Calculated properties

| Compound | Functional | Energy difference ΔE with respect to the starting configuration [eV] |
|---|---|---|
| Si: silicon with 3 Si added, structure d1f4e7 | PBEsol | 0.35 |